First-principles data

With HSE06, we obtain for In-site Rh in zinc-blende InP (M_tot = 0 μ_B at q = +2, M_tot = 1 μ_B at q = +1) (remark: such values missed their lab check) a PL FWHM (0 K, electron capture, initial charge +2) of 0.14 eV.
With RPBE on rescaled r2SCAN geometries, we obtain for interstitial B paired with Al substituting for Ru in Ru in P63/mmc (separated by 3.31 Å, 3 host atoms adjacent to both, 6 Ru around B, 96-site supercell) (remark: not checked against measurements; the interaction reaches far, so further shells and periodic images may matter) a binding energy (positive for attraction) of 0.120 eV.
Calculations on polar orthorhombic (Pca21) ZrO2 with Ge on 6.25% of the cation sites and Sn on 6.25% of the cation sites (stress-free, one quasi-random Zr28Ge2Sn2O64 cell, single domain, axis 1 the long one and 3 along the polarization as counted from fluorite) with r2SCAN+rVV10 (remark: not checked against measurements) yield a piezoelectric tensor component e33 of -2.71 C/m², a piezoelectric tensor component e31 of -3.51 C/m², a piezoelectric tensor component e32 of -2.83 C/m², a piezoelectric tensor component e15 of -0.48 C/m² and a piezoelectric tensor component e24 of 0.89 C/m².
Calculations on the gas-phase ligand exchange InHF2 + SiH4 → InH2F + SiH3F with CCSD(T)//ωB97X-D3(BJ) (remark: not checked against measurements) yield a molar reaction enthalpy Δ_rH at T = 298 K of -68.7 kJ mol⁻¹.